Simulation summary

We ran r2SCAN-L on AuAgCl6 (space group P312) and found that its calculated band gap E_g is 0.1 eV.

We ran HSE06 on Li4CdN2 (space group R-3m) and found that its calculated band gap E_g is 1.5 eV.

We ran HSE06 on MgRuCuSi (space group F-43m) and found that its calculated band gap E_g is 0.0 eV.

We ran DD-r2SCANH on YHOSe (space group P2_1/m) ((001) plane strained biaxially by -4.5%, remaining dimensions unchanged) and found that its calculated band gap E_g is 3.5 eV.

When Mg3BN3 (space group P4/mmm) ((001) plane strained biaxially by +3%, remaining dimensions unchanged) is calculated with r2SCAN, the calculated band gap E_g is 0.5 eV.

When hcp Pb (space group P63/mmc) (started as C2/m) is calculated with BEEF-vdW, the calculated band gap E_g is 0.0 eV. In the lab, Pb (Fm-3m) shows a band gap of 0 eV (a metal, no gap).

When ZnIn2ZrN4 (space group I-4) (constrained to the ZnSc2ZrN4 lattice) is calculated with GW (G0W0@HSE06), the calculated band gap E_g is 2.7 eV.

When In2Al2PAs3 (space group Cm) is calculated with HSE06, the calculated band gap E_g is 1.5 eV.

We ran LDA on rutile-type ZrO2 and found that its calculated band gap E_g is 3.5 eV. As measured, ZrO2 (phase not stated) has a band gap of 5.8 eV.

We ran HSE06 on Ag2ZnSiS2Te2 (space group C2) and found that its calculated band gap E_g is 1.6 eV.

We ran B3PW91 on K2NiF4-type Ca2SiO4 (space group I4/mmm) (+1.6% uniaxial strain along [110]) and found that its calculated band gap E_g is 6.4 eV.

We ran MS1 on Si4C3Ge (space group P-43m) and found that its calculated band gap E_g is 0.0 eV.

We ran r2SCAN+SOC on RhAg5 (space group P4/mmm) and found that its calculated band gap E_g is 0.0 eV.

We ran B1WC on K2PtAs2 (space group Cmcm) and found that its calculated band gap E_g is 1.4 eV.

We ran mTASK on OsTeSe (space group Pmn2_1) (constrained to the FeTeSe lattice) and found that its calculated band gap E_g is 1.0 eV.

When ordered In0.5Ga0.5O (space group P3m1) is calculated with HSE06+D3(BJ), the calculated band gap E_g is 0.8 eV.

We ran RS-DDH on antimonselite (Sb2Se3) (-1% biaxial strain parallel to (100)) and found that its calculated band gap E_g is 1.3 eV. In the lab, unstrained Sb2Se3 (orthorhombic, Pnma) shows a band gap of 1.2 eV (0 K, approximate).

When Pb2GeSi7 (space group Imm2) is calculated with HSE06 (remark: doubtful), the calculated band gap E_g is 0.3 eV.

When IrAsTe (space group Pca2_1) is calculated with r2SCAN0, the calculated band gap E_g is 2.1 eV.

We ran HSE06 on ScLuO3 (space group P-6m2) and found that its calculated band gap E_g is 3.3 eV.

We ran HSE06 on BaVN3 (space group Cmcm) (at 16 GPa) (remark: doubtful) and found that its calculated band gap E_g is 0.3 eV.

We ran r2SCAN on BaSrScNbO6 (space group Cm) and found that its calculated band gap E_g is 3.4 eV.

When wurtzite GaAs (space group P6_3mc) (+6.75% [0001]/[11-20] shear strain) is calculated with HISS, the calculated band gap E_g is 1.6 eV. In experiments on unstrained GaAs (zincblende, F-43m), the band gap is 1.5 eV.

When InVO4-V is calculated with LDA, the calculated band gap E_g is 1.7 eV.

When SrPd2In (space group P6_3/mmc) is calculated with LDA, the calculated band gap E_g is 0.0 eV.

We ran HISS on LaFeO3 (space group Imma) (remark: doubtful) and found that its calculated band gap E_g is 2.7 eV.

When Hg3ZnS3Te (space group Pm) (constrained to the Cd3ZnS3Te lattice) is calculated with HISS, the calculated band gap E_g is 1.0 eV.

We ran HSE06 on ScNbAs (space group P4/nmm) and found that its calculated band gap E_g is 0.0 eV.

We ran r2SCAN on PbSi4GeC4 (space group Cm) and found that its calculated band gap E_g is 0.0 eV.

When Cd2Be3STe4 (space group R3m) is calculated with HSE06, the calculated band gap E_g is 1.4 eV.

We ran HSE06 on ordered Si0.5Ge0.5O2 (space group Cc) (+1.6% biaxial strain parallel to (001)) and found that its calculated band gap E_g is 6.6 eV.

When BSi2P (space group I-42d) is calculated with vdW-DF3-opt1, the calculated band gap E_g is 0.3 eV.